Compound & Space group & Case & Method & Largest wavenumber from the one-atom partial Hessian (rest of the lattice frozen) [cm-1] \\
\hline
3C-SiC & F-43m & B on C's site next to P on Si's site, 3C polytype, charge 0, C3v symmetry, atom: the defect's B, with 1 P and 3 Si as neighbours & PBEsol at r2SCAN's lattice & 810 \\